Simulation summary

Compound	Symmetry	Theory	Bulk elastic modulus [GPa]	lab value
BeSrGe	P63/mmc, hexagonal	r2SCAN	57	-
TlCu2Tb	Fm-3m, cubic	PBEsol	96	-
Al13Fe3	R3c, rhombohedral	r2SCAN	127	-
Ni8Sb11Te5	R3, rhombohedral	r2SCAN	91	-
Ga2Fe3Mn4	P-1, triclinic	r2SCAN	104	-
CuNiSb2	Pnnm, orthorhombic	r2SCAN	107	-
TaHf2Mg2LiN6	Fddd, orthorhombic	PBEsol	202	-
Cu4Pt8Y	I4/mmm, tetragonal	r2SCAN	206	-
Ga3SbCl6	P21, monoclinic	r2SCAN+rVV10	10	-
SnSi2S5	P41212, tetragonal	r2SCAN+rVV10	32	-
L12 Al3Ti	-	r2SCAN	116	Al3Ti (tI8, I4/mmm): bulk modulus = 105.6 GPa (polycrystal, average of single-crystal constants)
Mg8Th6Na2RbP8N6H	I4/mmm, tetragonal	r2SCAN	63	-